formula, symmetry, system, theory, volume per atom [Å³/atom]
CrPtSe4, P2/m, -, rev-vdW-DF2, 20.4
MgCo5O6, Cm, -, MACE-MPA-0 (machine-learned potential), 12.4
LuYAl2O6, R32, -1% biaxial strain in the (0001) plane, PBE, 10.1
Cs2InAlH6, Fm-3m, -, PBEsol, 16.0